1. ordered Rb0.5Li0.5Br (No. 71), at 6 GPa: DFT (r2SCAN) maximum first-shell Br–neighbour separation r_max 2.405 angstrom, ΔV/V_0 -19.28 %
2. NbTe2Br2 (P-1), +1.5% biaxial strain in the (001) plane: r2SCAN+D3(BJ) maximum first-shell Br–neighbour separation r_max 2.850 angstrom, perpendicular strain ε_⊥ along the (001) normal -0.981 %
3. CsPdBr3 (C2/m), +3% biaxial strain in the (100) plane: DFT (r2SCAN) maximum first-shell Br–neighbour separation r_max 2.466 angstrom, perpendicular strain ε_⊥ along the (100) normal -3.039 %
4. Ba2Br5 (No. 72), -1.5% biaxial strain in the (001) plane: DFT (r2SCAN) maximum first-shell Br–neighbour separation r_max 3.877 angstrom, perpendicular strain ε_⊥ along the (001) normal 0.625 %
5. Na2GeBr2Cl2 (No. 65): DFT (r2SCAN) maximum first-shell Br–neighbour separation r_max 2.973 angstrom
6. Na2TlInBr4 (P2/m), +3% uniaxial strain along [100]: hybrid DFT (HSE06) maximum first-shell Br–neighbour separation r_max 3.356 angstrom, mean ε_trans -0.916 %
7. CsSnFBr2 (No. 11), at 3 GPa: hybrid DFT (HSE06) maximum first-shell Br–neighbour separation r_max 2.946 angstrom, ΔV/V_0 -14.83 %
8. SbI3Br2Cl6 (No. 2), at 3 GPa: r2SCAN+D3(BJ) maximum first-shell Br–neighbour separation r_max 2.491 angstrom, ΔV/V_0 -16.85 %
9. Cs3Au2Br (Immm), at 3 GPa: DFT (r2SCAN) maximum first-shell Br–neighbour separation r_max 3.454 angstrom, ΔV/V_0 -19.69 %